Simulation summary

Calculations on the reaction PH3(g) → PH2* + H* (dissociative adsorption) at the two atoms of one dimer (bare Si and bare Si) on clean Si(001)-(2×1) with one Ge atom in the nearest equivalent top-layer site not bonded to the reaction site (surface cell area 2.36 nm²) with transition-state theory on HSE06-D3(BJ)//r2SCAN+rVV10 (remark: r2SCAN+rVV10 missed its lab check on barriers) yield a log10 of the rate in s⁻¹ per unoccupied site for gas-phase reactant at 1 Torr crossing the barrier at 1000 °C of 4.7.